Simulation summary

According to DFT (r2SCAN), Sc3Ir4Zn (R-3m) has a Bader partial charge averaged over Sc sites of 1.62 e, a Bader partial charge averaged over Ir sites of -1.34 e and a Bader partial charge averaged over Zn sites of 0.48 e.

According to DFT (r2SCAN), trigonal FrSbAs₂O₈ (P-3, trigonal) has a Bader partial charge averaged over Fr sites of 0.93 e, a Bader partial charge averaged over Sb sites of 3.20 e, a Bader partial charge averaged over As sites of 2.85 e and a Bader partial charge averaged over O sites of -1.23 e.

According to DFT (r2SCAN), Li2ZnSnSe4 (Pc) has a Bader partial charge averaged over Li sites of 0.88 e, a Bader partial charge averaged over Zn sites of 0.84 e, a Bader partial charge averaged over Sn sites of 1.32 e and a Bader partial charge averaged over Se sites of -0.98 e.

At the DFT (r2SCAN) level, triclinic CsP₄H₇ (P1, triclinic) shows a Bader partial charge averaged over Cs sites of 0.83 e, a Bader partial charge averaged over P sites of 0.71 e and a Bader partial charge averaged over H sites of -0.52 e.

According to DFT (r2SCAN), monoclinic SnBa₂OF₆ (Cc, monoclinic) has a Bader partial charge averaged over Ba sites of 1.73 e, a Bader partial charge averaged over Sn sites of 2.72 e, a Bader partial charge averaged over O sites of -1.30 e and a Bader partial charge averaged over F sites of -0.82 e.

At the r²SCAN+rVV10 level, CaSnSb (P4/nmm) shows a Bader partial charge averaged over Ca sites of 1.41 e, a Bader partial charge averaged over Sn sites of -0.06 e and a Bader partial charge averaged over Sb sites of -1.35 e.

According to r²SCAN+U, tetragonal PaMnRa₂O₆ (I4/mmm, tetragonal) has a Bader partial charge averaged over Ra sites of 1.62 e, a Bader partial charge averaged over Mn sites of 1.82 e, a Bader partial charge averaged over Pa sites of 2.84 e and a Bader partial charge averaged over O sites of -1.32 e.

According to DFT (r2SCAN), monoclinic SnPd₂Sr₂ (C2/c, monoclinic) has a Bader partial charge averaged over Sr sites of 1.33 e, a Bader partial charge averaged over Pd sites of -1.07 e and a Bader partial charge averaged over Sn sites of -0.52 e.